La2Au2Zn (P4/mbm) / r2SCAN / mean Bader charge (La): 1.52 e / mean Bader charge (Au): -1.32 e / mean Bader charge (Zn): -0.41 e
AuRh(SO4)2 (C2/m) / r2SCAN / mean Bader charge (Au): 0.70 e / mean Bader charge (Rh): 1.59 e / mean Bader charge (S): 4.07 e / mean Bader charge (O): -1.30 e
NaGaHfCl6 (P-31c) / r2SCAN+rVV10 / mean Bader charge (Na): 0.88 e / mean Bader charge (Ga): 0.80 e / mean Bader charge (Hf): 2.50 e / mean Bader charge (Cl): -0.70 e
CrHf3S8 (R-3m) / r2SCAN+rVV10 / mean Bader charge (Cr): 1.42 e / mean Bader charge (Hf): 2.22 e / mean Bader charge (S): -1.01 e
Ag3ZnGaAl (P2_1/m) / r2SCAN / mean Bader charge (Ag): -0.34 e / mean Bader charge (Zn): 0.21 e / mean Bader charge (Ga): -0.18 e / mean Bader charge (Al): 1.00 e
W2MoTe2Se4 (P3m1) / r2SCAN+rVV10 / mean Bader charge (W): 0.94 e / mean Bader charge (Mo): 1.08 e / mean Bader charge (Te): -0.33 e / mean Bader charge (Se): -0.58 e
La6Mg4Pd13 (Im-3m) / r2SCAN / mean Bader charge (La): 1.45 e / mean Bader charge (Mg): 1.38 e / mean Bader charge (Pd): -1.09 e
TlHgIrF6 (P-31c) / r2SCAN / mean Bader charge (Tl): 0.95 e / mean Bader charge (Hg): 1.21 e / mean Bader charge (Ir): 1.80 e / mean Bader charge (F): -0.66 e
TmRhGe (Pnma) / r2SCAN / mean Bader charge (Tm): 1.62 e / mean Bader charge (Rh): -1.08 e / mean Bader charge (Ge): -0.54 e
Cs2Rh3S4 (Fmmm) / r2SCAN+rVV10 / mean Bader charge (Cs): 0.80 e / mean Bader charge (Rh): 0.33 e / mean Bader charge (S): -0.65 e
TaNb3Ru6 (P2_1/m) / r2SCAN / mean Bader charge (Ta): 1.31 e / mean Bader charge (Nb): 1.24 e / mean Bader charge (Ru): -0.84 e
monoclinic NbTe2 (C2/m) / r2SCAN+rVV10 / mean Bader charge (Nb): 1.14 e / mean Bader charge (Te): -0.57 e